{"compound": "orthorhombic KNa₂H₃", "space_group": "Immm", "method": "PBEsol", "elastic Debye temperature [K]": 376.7}
{"compound": "monoclinic AgIn₂S₃I", "space_group": "Cm", "method": "PBEsol", "elastic Debye temperature [K]": 181.7}
{"compound": "tetragonal TaCo₂Al", "space_group": "P4/mmm", "method": "r2SCAN", "elastic Debye temperature [K]": 442.1}
{"compound": "orthorhombic NaLi₂S₉", "space_group": "Imm2", "method": "PBEsol", "elastic Debye temperature [K]": 287.6}